Computed values

1. O segregated to the Σ75 (3 -4 0)/(2 -11 10) asymmetric grain boundary (52.2°) in fcc Rh, putative ground state, 5.54 solutes/nm²: RPBE (remark: not checked against measurements; the solute changed the boundary's structure) segregation energy from its most stable site in bulk Rh, mean per solute atom (negative if bound) -1.81 eV